{"compound": "cubic MoNiSi", "space_group": "F4̄3m", "system": "Co incorporated on the Ni sublattice (CoNi), 12.5% Co", "method": "DFT-PBE", "density of states within about 0.4 eV of the Fermi energy [states/eV per atom]": 1.037, "spin polarization near the Fermi level [%]": 22.49, "net spin magnetisation per cell [μB]": 11.59, "largest on-site spin moment [μB]": 1.086}
{"compound": "tetragonal TaRu₂Al", "space_group": "P4/mmm", "system": "Zn incorporated on the Al sublattice (ZnAl), 1 in 8", "method": "DFT-PBE", "density of states within about 0.4 eV of the Fermi energy [states/eV per atom]": 0.207}
{"compound": "LiTi2O4", "space_group": "I41/amd", "system": "Ag substituting for Li, 1 in 4", "method": "DFT (LDA)", "density of states within about 0.4 eV of the Fermi energy [states/eV per atom]": 0.365}
{"compound": "Ta5Nb2C7", "space_group": "C2/m", "system": "N substituting for C (site 2 of 4), 7.14% N", "method": "DFT-PBE", "density of states within about 0.4 eV of the Fermi energy [states/eV per atom]": 0.327}